When rhombohedral As₂CdCl₂ in R3̄m is calculated with r2SCAN+D4, the total magnetic moment per atom is 0.0 Bohr magnetons per atom.

When cubic N₄SnY₃ in Pm3̄m is calculated with DFT-r2SCAN, the total magnetic moment per atom is 0.0 Bohr magnetons per atom.

We ran DFT-r2SCAN on cubic SbTe₃Y₄ in Pm3̄m and found that its density ρ is 6.07 g/cm³, its E_compound − E_competing phases is 15 meV per atom, its cohesive energy per atom is 4.75 eV/atom and its total DOS at the Fermi energy is 0.51 per eV per atom.

When orthorhombic Cu₃Y in Pmmn (without spin polarization) is calculated with DFT-r2SCAN, the heat of formation is -0.2 eV/atom.